First-principles data

Ta3NbC4 (I4/mmm), neutral C vacancy (next to 1 Nb and 5 Ta), 32-atom cell, from the pure elements
functional: PBE
remark: doubtful: it includes the strain energy of another functional's geometry
formation energy: 0.8 eV